We ran DFT (LDA) on a nanosheet of Sb$_2$O$_2$ClBr (+4.8% in-plane uniaxial strain perpendicular to the shortest lattice vector, other dimensions fixed) and found that its electron effective mass is 0.28 m_e.

We ran PBE+D3(BJ) on ZnTiO2Cl2 in Pmm2 (remark: doubtful) and found that its electron effective mass is 1.08 m_e.

When ZnCdGa$_4$O$_8$ in F$\bar{4}$3m is calculated with DFT (r2SCAN), the electron effective mass is 0.24 m_e.

We ran PBE+D3(BJ) on CaB$_2$I$_8$ in P$\bar{3}$m1 and found that its electron effective mass is 0.38 m_e.

When HfZrNi$_2$Sn$_2$ in R3m (+2% strain along the [0001] axis, no transverse cell relaxation) is calculated with DFT-PBE, the electron effective mass is 0.51 m_e.

We ran SCAN on InGa$_2$AlO$_6$ in R3 and found that its electron effective mass is 0.26 m_e.

We ran optB88-vdW on tetragonal silver indium disulfide (-3% equibiaxial strain in (110)) and found that its electron effective mass is 0.08 m_e.

When ScCsTl2F6 in I4/m, no. 87 (at 4 GPa) is calculated with DFT (r2SCAN), the electron effective mass is 0.50 m_e.

We ran DFT (LDA) on Sn$_2$GeSi$_3$N$_8$ in Pm (-2% equibiaxial strain in (010)) and found that its electron effective mass is 0.36 m_e.

We ran RPBE on PbBi$_2$SnO$_6$ in R3 (+1% equibiaxial strain in (10$\bar{1}$0)) (remark: doubtful: the k-points may have missed a band edge, or a crossing of bands) and found that its electron effective mass is 0.88 m_e.

We ran DFT-PBE on Ga$_4$ScAlN$_6$ in Cm and found that its electron effective mass is 0.21 m_e.

When aluminum(III) oxide in R3m is calculated with DFT-PBEsol, the electron effective mass is 0.36 m_e.

When Al$_3$As$_2$Sb in Imm2 (strained +1.12% in shear between [100] and [001]) is calculated with DFT-PBE, the electron effective mass is 0.34 m_e.

We ran PBEsol+D3 on B2 caesium bromide (P = 1 GPa) and found that its electron effective mass is 0.40 m_e.

When rhombohedral KNbO3 in R3m is calculated with DFT (LDA), the electron effective mass is 0.53 m_e.

Measurements on unstrained WO3 (P21/c) find an electron mass of 0.9 m_e (298 K, approximate value). When WO3 in Pm-3m (-0.5% biaxial strain in the (001) plane) is calculated with DFT (r2SCAN) (remark: doubtful), the electron effective mass is 0.26 m_e.